First-principles data

Compound  Space group  Theory  Shear modulus μ [GPa]  Young's modulus (Y) [GPa]
orthorhombic BaSi (barium monosilicide)  Cmcm  r2SCAN  21  53
triclinic Ir1 La1 O5  P1̄  r2SCAN  31  81